Relaxed structures from a DFT study of Cu on Zn's site at the Zn core of the 30° Shockley partial in ZnS (F-43m)

They can include metastable forms and reference structures, such as a clean host or a free molecule. Learned potentials proposed many of the starting structures, and made any amorphous part.

The defect in the dipole's cell (CuS288Zn287, charge -1), relaxed in r2SCAN:
576
Lattice="20.4859 -18.6917 0.9476 19.2474 18.6917 -1.1336 0 0 15.2456" pbc="T T T"
Zn 12.668 9.676 -0.459
Zn 25.909 9.762 -0.528
S 12.69 12.033 -0.46
S 25.896 12.074 -0.488
S 21.557 5.834 -0.36
Zn 17.11 6.578 -0.361
Zn 23.742 6.636 -0.423
S 17.101 8.92 -0.396
S 23.715 8.957 -0.44
Zn 19.302 9.709 -0.393
S 19.313 12.044 -0.375
Zn 14.908 12.8 -0.388
Zn 21.519 12.845 -0.404
Zn 21.62 3.507 -0.275
S 21.55 15.175 -0.339
Zn 17.174 15.94 -0.303
S 24.028 -0.402 -0.072
Zn 19.613 0.386 -0.088
Zn 26.16 0.446 -0.114
Zn 12.994 0.325 -0.02
S 22.01 -3.501 0.093
Zn 17.561 -2.729 0.092
Zn 24.203 -2.738 0.114
S 15.393 -3.518 0.168
S 28.751 -3.447 0.219
Zn 28.739 -5.828 0.308
S 13.266 -6.653 0.357
Zn 11.036 -2.733 0.389
Zn 30.991 -2.765 0.537
Zn 8.858 -5.839 0.554
S 8.839 -3.541 0.639
S 35.439 -3.548 0.626
Zn 4.515 -2.707 0.742
S 4.581 -0.374 0.849
S 31.176 -0.403 0.804
S 37.765 -0.412 0.756
Zn 35.594 0.392 0.792
Zn 2.419 0.411 0.913
Zn 9.137 0.305 0.962
S 35.745 2.715 0.977
Zn 4.833 3.515 1.094
Zn 31.488 3.589 1.071
S 9.327 2.674 1.221
S 31.441 5.892 1.179
Zn 29.259 0.641 1.313
S 29.255 2.879 1.348
Zn 7.122 6.59 1.254
Zn 27.035 6.682 1.345
S 11.562 5.759 1.417
S 27.012 8.99 1.37
Zn 24.813 12.869 1.428
Zn 11.575 3.369 1.465
S 24.856 5.859 1.483
Zn 13.767 6.542 1.497
Zn 20.435 6.607 1.542
S 13.777 8.902 1.455
S 20.413 8.939 1.512
Zn 15.984 9.681 1.506
Zn 22.61 9.737 1.469
S 16.006 12.027 1.518
S 22.609 12.063 1.495
Zn 18.216 12.817 1.534
S 16.122 2.706 1.61
S 22.739 2.72 1.641
Zn 18.305 3.485 1.637
Zn 24.895 3.544 1.556
S 18.244 5.821 1.552
S 18.259 15.155 1.597
Zn 20.473 15.962 1.576
S 20.737 -0.399 1.833
S 27.328 -0.383 1.829
Zn 16.316 0.371 1.821
Zn 22.901 0.397 1.815
S 14.171 -0.413 1.889
S 23.084 -15.943 2.025
S 18.691 -3.507 2.006
S 25.36 -3.489 2.04
Zn 20.872 -2.731 1.986
Zn 18.697 -15.175 2.057
S 18.763 -12.843 2.127
S 25.375 -12.829 2.118
Zn 20.966 -12.056 2.101
S 20.988 -9.717 2.121
Zn 23.192 -8.945 2.127
S 16.557 -6.62 2.148
S 23.188 -6.601 2.092
Zn 18.743 -5.836 2.09
Zn 25.393 -5.843 2.129
Zn 14.261 -2.733 2.07
Zn 27.569 -2.745 2.085
Zn 14.4 -12.052 2.202
S 14.39 -9.737 2.249
S 27.623 -9.737 2.194
Zn 16.579 -8.944 2.164
S 29.85 -6.613 2.232
Zn 29.838 -8.985 2.284
Zn 12.159 -5.872 2.269
S 12.126 -3.583 2.259
Zn 9.974 -8.936 2.389
S 9.953 -6.631 2.444
Zn 32.075 -5.883 2.388
S 32.111 -3.524 2.448
Zn 34.35 -2.767 2.533
S 5.578 -3.506 2.635
Zn 7.795 -2.695 2.565
S 7.834 -0.388 2.748
S 34.48 -0.423 2.693
Zn 32.349 0.437 2.725
Zn 38.873 0.395 2.668
S 1.313 -0.391 2.811
Zn 5.705 0.406 2.76
Zn 34.688 3.518 2.891
S 5.931 2.747 3.001
S 32.475 2.739 3.002
Zn 8.202 3.434 3.112
Zn 30.355 6.672 3.093
S 8.221 5.807 3.168
Zn 28.128 3.639 3.259
S 28.142 5.927 3.252
Zn 10.447 6.542 3.305
S 10.456 8.916 3.256
Zn 25.906 9.763 3.283
S 25.895 12.074 3.324
S 12.767 2.666 3.414
S 14.911 5.801 3.414
Zn 23.739 6.638 3.389
S 17.1 8.92 3.415
S 23.713 8.958 3.371
Zn 12.668 9.676 3.353
Zn 19.302 9.709 3.419
S 12.691 12.034 3.352
S 19.313 12.044 3.436
Zn 14.909 12.799 3.423
Zn 21.518 12.845 3.408
S 26.01 2.748 3.471
Zn 14.955 3.451 3.494
Zn 21.618 3.507 3.537
S 21.556 5.834 3.451
Zn 17.11 6.578 3.451
S 21.549 15.175 3.473
Zn 17.176 15.938 3.509
S 19.444 2.715 3.556
S 10.934 -0.541 3.7
S 17.45 -0.401 3.742
S 24.029 -0.401 3.739
Zn 19.613 0.386 3.724
Zn 26.16 0.444 3.704
Zn 12.994 0.325 3.791
Zn 21.994 -15.168 3.935
S 22.01 -3.501 3.904
Zn 17.56 -2.729 3.904
Zn 24.203 -2.738 3.926
S 19.78 -15.962 3.957
S 22.063 -12.828 4.004
Zn 17.674 -12.058 4.039
Zn 24.279 -12.058 4.023
S 24.304 -9.709 4.037
Zn 19.878 -8.945 4.027
S 19.864 -6.611 3.998
S 26.527 -6.594 4.047
Zn 22.059 -5.84 3.99
S 15.393 -3.519 3.979
S 28.751 -3.445 4.031
S 15.475 -12.851 4.106
S 17.682 -9.728 4.067
Zn 26.52 -8.956 4.091
Zn 15.439 -5.837 4.056
Zn 28.739 -5.829 4.12
Zn 13.286 -8.961 4.162
S 13.265 -6.654 4.168
Zn 11.035 -2.733 4.2
S 11.078 -9.713 4.285
Zn 8.856 -5.838 4.365
S 35.439 -3.547 4.437
Zn 30.992 -2.77 4.351
S 8.839 -3.541 4.45
Zn 4.515 -2.707 4.554
S 31.181 -0.4 4.617
S 37.768 -0.413 4.568
Zn 35.598 0.386 4.611
S 4.581 -0.374 4.66
Zn 2.419 0.411 4.725
Zn 9.137 0.306 4.774
S 35.744 2.712 4.792
Zn 4.833 3.515 4.905
Zn 31.471 3.603 4.924
S 9.327 2.675 5.033
S 31.442 5.898 4.995
Zn 29.26 0.633 5.133
Zn 7.122 6.59 5.066
S 29.252 2.875 5.163
S 11.562 5.759 5.228
Zn 27.028 6.688 5.169
S 27.011 8.992 5.181
Zn 24.812 12.869 5.24
Zn 11.575 3.369 5.277
S 24.854 5.859 5.294
Zn 13.767 6.542 5.308
S 13.776 8.902 5.266
S 20.412 8.939 5.324
Zn 15.984 9.681 5.317
Zn 22.609 9.738 5.282
S 16.006 12.027 5.329
S 22.609 12.063 5.307
Zn 18.216 12.817 5.346
S 16.122 2.706 5.422
Zn 18.305 3.485 5.449
Zn 24.894 3.544 5.373
S 18.243 5.821 5.364
Zn 20.435 6.608 5.355
S 18.259 15.155 5.409
Zn 20.473 15.962 5.388
S 22.74 2.72 5.452
S 20.738 -0.399 5.645
S 27.327 -0.383 5.642
Zn 16.316 0.371 5.633
Zn 22.902 0.397 5.629
S 14.171 -0.414 5.701
S 23.084 -15.943 5.837
S 18.691 -3.507 5.817
Zn 20.872 -2.73 5.798
Zn 18.702 -15.175 5.869
S 18.761 -12.843 5.94
S 25.375 -12.828 5.93
Zn 20.967 -12.055 5.913
S 20.987 -9.717 5.932
Zn 23.192 -8.945 5.939
S 23.188 -6.6 5.903
Zn 18.743 -5.836 5.902
Zn 25.392 -5.843 5.941
S 25.36 -3.489 5.851
Zn 14.261 -2.733 5.881
Zn 27.569 -2.748 5.9
Zn 14.407 -12.047 6.024
S 27.623 -9.737 6.006
Zn 16.581 -8.942 5.978
S 16.557 -6.619 5.96
S 29.85 -6.613 6.044
S 14.39 -9.735 6.062
Zn 29.838 -8.985 6.096
Zn 12.159 -5.872 6.082
S 12.125 -3.584 6.07
Zn 9.973 -8.936 6.204
Zn 32.075 -5.884 6.201
S 9.953 -6.632 6.254
S 32.11 -3.524 6.26
Zn 34.351 -2.769 6.347
S 5.578 -3.505 6.446
Zn 7.794 -2.694 6.376
S 34.483 -0.425 6.507
Zn 38.874 0.395 6.483
S 1.314 -0.391 6.622
S 7.834 -0.387 6.56
Zn 5.704 0.406 6.571
Zn 32.352 0.435 6.552
Zn 34.69 3.517 6.714
S 5.931 2.747 6.812
S 32.478 2.738 6.812
Zn 8.201 3.434 6.923
Zn 30.355 6.673 6.927
S 8.221 5.807 6.979
Zn 28.129 3.639 7.094
S 28.142 5.926 7.064
Zn 10.447 6.542 7.117
S 10.455 8.915 7.067
Zn 25.906 9.764 7.098
S 25.895 12.074 7.135
S 12.766 2.666 7.225
S 14.911 5.801 7.226
Zn 23.739 6.637 7.204
S 17.1 8.92 7.226
S 23.713 8.958 7.182
Zn 12.668 9.676 7.164
Zn 19.302 9.709 7.231
S 12.69 12.033 7.164
S 19.313 12.044 7.248
Zn 14.908 12.798 7.235
Zn 21.518 12.845 7.22
S 26.01 2.747 7.283
Zn 14.955 3.451 7.306
S 21.556 5.834 7.263
Zn 17.11 6.578 7.263
S 21.549 15.175 7.285
Zn 17.175 15.938 7.322
S 19.445 2.715 7.368
Zn 21.619 3.507 7.35
S 10.933 -0.541 7.511
Zn 19.613 0.386 7.536
Zn 26.163 0.444 7.525
S 17.45 -0.401 7.554
S 24.031 -0.4 7.551
Zn 12.994 0.325 7.603
Zn 21.994 -15.168 7.746
S 22.01 -3.501 7.715
Zn 17.561 -2.729 7.716
Zn 24.203 -2.738 7.739
S 19.78 -15.963 7.769
S 22.062 -12.829 7.816
Zn 24.278 -12.058 7.835
S 24.304 -9.71 7.848
Zn 19.878 -8.945 7.84
S 19.864 -6.611 7.81
Zn 22.059 -5.84 7.802
S 15.393 -3.519 7.791
S 28.751 -3.447 7.843
S 15.476 -12.851 7.922
Zn 17.675 -12.058 7.855
S 17.682 -9.728 7.88
Zn 26.52 -8.956 7.903
S 26.527 -6.595 7.858
Zn 15.439 -5.837 7.869
Zn 28.739 -5.829 7.932
Zn 13.287 -8.961 7.98
S 13.265 -6.654 7.98
Zn 11.035 -2.733 8.012
S 11.078 -9.712 8.096
Zn 8.856 -5.838 8.177
S 35.439 -3.549 8.249
Zn 30.993 -2.767 8.164
S 8.838 -3.541 8.261
Zn 4.515 -2.707 8.366
S 31.182 -0.405 8.428
S 37.77 -0.414 8.379
Zn 35.599 0.388 8.43
S 4.581 -0.374 8.472
Zn 2.419 0.411 8.537
Zn 9.137 0.305 8.586
S 35.746 2.711 8.607
Zn 4.832 3.515 8.717
S 9.327 2.674 8.844
Zn 31.492 3.592 8.777
S 31.443 5.894 8.813
Zn 7.122 6.59 8.877
Zn 29.269 0.64 8.955
S 29.257 2.878 8.981
S 11.562 5.759 9.04
Zn 27.034 6.683 8.992
S 27.012 8.99 8.992
Zn 11.575 3.369 9.088
S 24.856 5.859 9.105
Zn 13.766 6.542 9.12
S 13.776 8.901 9.078
S 20.413 8.939 9.135
Zn 15.984 9.68 9.129
Zn 22.61 9.737 9.095
S 16.006 12.026 9.141
S 22.609 12.063 9.118
Zn 24.813 12.869 9.053
S 16.122 2.706 9.233
Zn 24.899 3.543 9.191
S 18.244 5.821 9.175
Zn 20.435 6.607 9.167
Zn 18.216 12.817 9.158
S 18.259 15.154 9.221
Zn 20.472 15.962 9.2
S 22.742 2.72 9.263
Zn 18.305 3.485 9.26
Zn 16.316 0.371 9.444
Zn 22.903 0.397 9.442
S 14.171 -0.413 9.512
S 20.739 -0.398 9.456
S 27.333 -0.382 9.455
S 23.083 -15.944 9.649
S 18.691 -3.507 9.629
Zn 20.872 -2.73 9.61
Zn 18.698 -15.176 9.683
S 25.375 -12.829 9.741
Zn 20.966 -12.056 9.725
S 20.988 -9.717 9.744
S 23.188 -6.601 9.714
Zn 18.743 -5.836 9.714
S 25.361 -3.488 9.663
Zn 14.261 -2.733 9.693
Zn 27.57 -2.745 9.713
S 18.762 -12.843 9.753
Zn 14.403 -12.052 9.848
S 27.623 -9.738 9.817
Zn 16.579 -8.943 9.793
Zn 23.192 -8.945 9.75
S 16.557 -6.62 9.771
Zn 25.393 -5.842 9.753
S 14.39 -9.736 9.875
Zn 29.838 -8.985 9.907
S 29.85 -6.615 9.855
Zn 12.159 -5.872 9.894
S 12.126 -3.583 9.881
Zn 9.973 -8.936 10.02
Zn 32.074 -5.881 10.013
S 9.952 -6.631 10.064
S 32.109 -3.525 10.073
Zn 34.349 -2.769 10.159
Zn 7.794 -2.695 10.188
S 5.578 -3.506 10.258
S 34.484 -0.432 10.318
Zn 38.873 0.395 10.295
S 1.314 -0.391 10.434
S 7.834 -0.388 10.371
Zn 5.704 0.406 10.383
Zn 32.363 0.472 10.362
Zn 34.643 3.505 10.526
S 5.931 2.747 10.624
S 32.466 2.741 10.652
Zn 8.201 3.434 10.735
S 8.221 5.807 10.791
Zn 30.374 6.664 10.771
Zn 28.16 3.629 10.943
S 28.147 5.922 10.877
Zn 10.447 6.541 10.928
S 10.455 8.915 10.878
Zn 25.909 9.762 10.91
S 25.896 12.073 10.946
S 12.767 2.666 11.037
S 14.911 5.801 11.037
Zn 23.742 6.636 11.016
S 17.1 8.92 11.038
S 23.715 8.957 10.994
Zn 12.668 9.675 10.976
Zn 19.302 9.709 11.042
S 12.69 12.032 10.975
Zn 14.908 12.798 11.047
Zn 21.518 12.845 11.031
S 26.017 2.749 11.094
Zn 14.955 3.45 11.117
S 21.558 5.834 11.074
Zn 17.11 6.578 11.074
S 19.313 12.044 11.059
S 21.55 15.175 11.096
Zn 17.173 15.939 11.133
S 19.445 2.715 11.179
Zn 21.62 3.507 11.161
S 10.933 -0.541 11.322
Zn 19.613 0.387 11.347
Zn 26.166 0.448 11.338
S 17.45 -0.401 11.365
S 24.032 -0.4 11.362
Zn 12.994 0.325 11.414
S 22.011 -3.501 11.527
Zn 17.561 -2.729 11.527
S 19.779 -15.963 11.582
Zn 21.992 -15.169 11.559
S 22.063 -12.829 11.627
Zn 24.278 -12.058 11.646
S 19.865 -6.611 11.621
Zn 22.059 -5.84 11.613
S 15.393 -3.518 11.602
Zn 24.204 -2.737 11.55
S 15.474 -12.856 11.738
Zn 17.663 -12.062 11.668
S 17.684 -9.73 11.691
S 24.304 -9.71 11.659
Zn 26.52 -8.956 11.714
Zn 19.878 -8.946 11.651
S 26.527 -6.595 11.669
Zn 15.439 -5.837 11.68
Zn 28.739 -5.827 11.743
S 28.753 -3.447 11.653
Zn 13.284 -8.961 11.795
S 13.266 -6.653 11.791
Zn 11.036 -2.733 11.823
S 11.077 -9.71 11.905
Zn 8.858 -5.839 11.989
Zn 30.992 -2.748 11.974
S 35.439 -3.551 12.062
S 8.839 -3.541 12.073
Zn 4.515 -2.707 12.177
S 31.174 -0.398 12.236
S 37.767 -0.414 12.191
Zn 35.595 0.392 12.235
S 4.581 -0.374 12.284
Zn 2.419 0.411 12.348
Zn 9.137 0.305 12.397
S 35.74 2.712 12.417
Zn 4.833 3.515 12.528
Cu 31.48 3.607 12.527
S 31.445 5.865 12.621
S 9.327 2.674 12.656
Zn 7.122 6.59 12.689
Zn 29.258 0.666 12.751
S 29.305 2.885 12.794
Zn 27.04 6.681 12.794
S 27.015 8.99 12.804
Zn 11.575 3.369 12.9
S 11.562 5.759 12.851
S 24.858 5.858 12.917
Zn 13.767 6.542 12.931
S 13.776 8.901 12.889
S 20.414 8.939 12.947
Zn 15.984 9.68 12.94
Zn 22.611 9.737 12.905
S 22.61 12.063 12.929
Zn 24.814 12.868 12.863
S 16.123 2.706 13.044
Zn 24.9 3.541 12.994
S 18.244 5.821 12.986
Zn 20.436 6.607 12.977
S 16.006 12.026 12.953
Zn 18.216 12.817 12.969
S 18.259 15.155 13.032
Zn 20.472 15.962 13.011
S 22.741 2.72 13.075
Zn 18.306 3.485 13.071
S 14.171 -0.413 13.323
S 20.738 -0.398 13.267
S 27.332 -0.389 13.266
Zn 16.316 0.371 13.255
Zn 22.903 0.397 13.25
S 18.692 -3.506 13.44
Zn 20.873 -2.73 13.42
S 23.083 -15.944 13.46
Zn 18.689 -15.177 13.493
Zn 20.964 -12.057 13.536
S 23.188 -6.602 13.526
Zn 18.744 -5.835 13.524
S 25.359 -3.492 13.474
Zn 14.261 -2.733 13.504
Zn 27.568 -2.744 13.519
S 18.763 -12.844 13.563
S 25.375 -12.829 13.553
S 20.988 -9.718 13.555
S 27.623 -9.738 13.628
Zn 16.579 -8.943 13.601
Zn 23.192 -8.946 13.561
S 16.559 -6.618 13.582
Zn 25.392 -5.844 13.563
Zn 14.36 -12.06 13.65
S 14.395 -9.734 13.685
Zn 29.838 -8.985 13.718
S 29.849 -6.614 13.666
Zn 12.159 -5.872 13.705
S 12.126 -3.583 13.692
Zn 9.979 -8.938 13.828
Zn 32.074 -5.88 13.822
S 9.953 -6.631 13.877
S 32.109 -3.524 13.881
Zn 34.347 -2.765 13.968
Zn 7.795 -2.695 13.999
S 5.579 -3.506 14.069
S 34.475 -0.427 14.127
Zn 38.873 0.395 14.104
S 1.313 -0.391 14.246
S 7.834 -0.388 14.183
Zn 5.704 0.406 14.194
Zn 32.352 0.478 14.165
Zn 34.639 3.51 14.326
S 5.931 2.747 14.435
S 32.462 2.748 14.413
Zn 8.202 3.434 14.546
Zn 30.375 6.664 14.496
S 8.221 5.807 14.602
Zn 28.145 3.622 14.656
S 28.151 5.92 14.687
Zn 10.447 6.542 14.74
S 10.455 8.915 14.69
S 12.767 2.666 14.848
S 14.911 5.801 14.848
S 26.012 2.748 14.908
Zn 14.955 3.451 14.928
S 19.445 2.715 14.99
S 10.933 -0.541 15.134
S 17.45 -0.401 15.176
S 19.779 -15.963 15.391
Zn 21.992 -15.168 15.369
S 22.063 -12.829 15.438
S 19.865 -6.611 15.433
Zn 22.059 -5.84 15.424
S 15.476 -12.853 15.538
Zn 17.665 -12.061 15.473
Zn 24.278 -12.059 15.457
S 17.684 -9.729 15.502
S 24.304 -9.71 15.471
Zn 26.52 -8.956 15.525
Zn 19.878 -8.945 15.461
S 26.527 -6.595 15.481
Zn 15.439 -5.837 15.49
Zn 13.284 -8.962 15.593
S 11.077 -9.712 15.723
